First-principles data

We ran r2SCAN + T-matrix and Boltzmann transport on Pd replacing C in 3C-SiC (#216) (+2 charge state, 1 × 10²⁰ defects per cm³, at 300 K within the relaxation time approximation, excluding scattering by free carriers) (remark: this method missed its lab check on dopants that give free carriers; the defect's scattering is probably a little low; may not be converged in the phonon mesh) and found that its cut-off frequency below which phonon modes account for 50% of the lattice heat conduction is 4.7 THz and its mean free path below which phonons carry 50% of the heat is 270 nm.